* second intermediate in Ta–O bond cleavage of TaO(OH)<sub>2</sub>-OTaO(OH)<sub>2</sub> (Ta<sub>2</sub>O<sub>5</sub> cluster model) by H<sub>3</sub>PO<sub>4</sub> in water, 3 further explicit waters, etchant at 1 mol/L, a path on which the metal first binds the new group; at this point: with the bond whole and a new group other than water on the metal: B3LYP-D4/C-PCM Ta-O distance (bond to the leaving group) 2.145 Å
* gaseous Ta(O)H, name: hydridooxotantalum: ωB97X-D3(BJ) (remark: a ground state's spin is unsure) Ta-O distance 1.696 Å, Ta-H distance 1.787 Å, H-Ta-O angle 107 degrees
* first intermediate in the aqueous cleavage of the Ta-O bond of TaO(OH)2-OTaO(OH)2 (a cluster model of Ta2O5) by HO2⁻ (keeping its O-O bond), 3 further explicit waters, etchant at 1 mol/L, a path on which the metal first binds the new group; at this point: with the bond whole and a new group other than water on the metal: B3LYP-D4/C-PCM Ta-O distance (bond to the leaving group) 2.144 Å
* gaseous TaOI2⁻, triplet, anion of: diiodooxotantalum: ωB97X-D3(BJ) (remark: a ground state's spin is unsure) Ta-O distance 1.728 Å, Ta-I distance (center to ligand) 2.729 Å, I-Ta-I angle 126 degrees, I-Ta-O angle 117 degrees
* Al in No. 225, substitutional-interstitial Ta-O pair (Ta on the Al site), 108 atoms in the defect-free supercell: r2SCAN Ta-O distance (in the most stable configuration found) 4.31 Å
* the second intermediate in the aqueous cleavage of the Ta-O bond of TaO(OH)2-OTaO(OH)2 (a cluster model of Ta2O5) by acetic acid, 3 further explicit waters, etchant at 1 mol/L, a path on which the metal first binds the new group; at this point: with the bond whole and a new group other than water on the metal: B3LYP-D4/C-PCM Ta-O distance (bond to the leaving group) 2.173 Å